Within r2SCAN meta-GGA, rock-salt ZrN in Fm-3m is found to have an e-ph coupling constant of 0.854 and an average distance an electron travels between collisions at 300 K of 4.726 nm. Experimentally, it has an electron–phonon coupling constant of 0.67.
Within r2SCAN meta-GGA, WRe in Pm-3m is found to have an e-ph coupling constant of 1.274 and an average distance an electron travels between collisions at 300 K of 2.917 nm.